## MgGa2Te4 (#121)
DD-RSH-CAM with spin-orbit coupling results
calculated band gap Eg: 1.36 eV

## Nd2Ti2O7 (#139)
DFT (r2SCAN) results
ε∞: 5.06
frequency of the softest optical mode at the Brillouin-zone center: 73 cm^-1
highest Γ-point phonon frequency including LO–TO splitting: 1044 cm^-1
mean polar phonon frequency: 240 cm^-1

## NaB3O5 (#122)
r²SCAN, of the electrons alone, at long wavelengths results
birefringence Δn: 0.076
real part of the refractive index: 1.426
experimental value: NaB3O5 (phase not stated): refractive index = 1.583 (at 589 nm, greatest principal value)

## beta-Zr (#229)
DFT (r2SCAN) results
heat of formation: 0.13 eV per atom